Q: What does rVV10 give for Ge4S7Te in Pm (remark: without LO-TO splitting)?
A: The highest-frequency Γ mode without LO–TO splitting is 361 cm⁻¹.